Within r2SCAN, K₄Ag₂AsP in C2/m (2/2 SL) is found to have an average distance from As to its 2 nearest neighbors of 2.538 Å and an average distance from P to its 2 nearest neighbors of 2.445 Å.